r2SCAN run on MgRu2As2 (I4/mmm) finished: bulk modulus B_0 = 137 GPa
r2SCAN run on Zr3InCN (P-3m1) finished: bulk modulus B_0 = 155 GPa
r2SCAN run on ordered YIn0.5Al0.5 (P4/mmm) finished: bulk modulus B_0 = 64 GPa
r2SCAN run on Sr3La(CN2)2F5 (Cm) finished: bulk modulus B_0 = 83 GPa
r2SCAN run on WNiPt (Imm2) finished: bulk modulus B_0 = 297 GPa
r2SCAN run on Mg3Pd3In (R-3m) finished: bulk modulus B_0 = 93 GPa
r2SCAN run on TiV4Mo3 (P4/mmm) finished: bulk modulus B_0 = 189 GPa
r2SCAN run on HfZrMoZn (P4mm) finished: bulk modulus B_0 = 127 GPa
r2SCAN+rVV10 run on Sr2ZnSnN (P21/m) finished: bulk modulus B_0 = 48 GPa
r2SCAN run on SmRhGe (Pnma) finished: bulk modulus B_0 = 118 GPa
r2SCAN+rVV10 run on Sr3La3ScTe8 (R-3m) finished: bulk modulus B_0 = 41 GPa
r2SCAN run on Nb2VMo8 (P1) finished: bulk modulus B_0 = 247 GPa
r2SCAN run on Cu2MnAlSe4 (I-4) finished: bulk modulus B_0 = 66 GPa
r2SCAN run on DyCd3 (Cmcm) finished: bulk modulus B_0 = 64 GPa
r2SCAN run on La2RhRuO8 (P-1) finished: bulk modulus B_0 = 90 GPa
r2SCAN+U run on ZnNiSiO4 (Cmcm) finished: bulk modulus B_0 = 173 GPa
r2SCAN run on TiNiRhPd (Pmmm) finished: bulk modulus B_0 = 216 GPa
r2SCAN run on RhCu5Al6 (Cmmm) finished: bulk modulus B_0 = 149 GPa
r2SCAN run on Ti2FePdBi2 (I-42d) finished: bulk modulus B_0 = 92 GPa
r2SCAN run on HfZr2Ni3Al3 (Amm2) finished: bulk modulus B_0 = 151 GPa
r2SCAN run on RbGe3NbO9 (P-6c2) finished: bulk modulus B_0 = 70 GPa
r2SCAN+U run on YNi2SbO6 (R3) finished: bulk modulus B_0 = 170 GPa
r2SCAN run on Ir2HfAl (I4/mmm) finished: bulk modulus B_0 = 237 GPa
r2SCAN+U run on Ba2LaCu2CoO7 (Pmmm) finished: bulk modulus B_0 = 120 GPa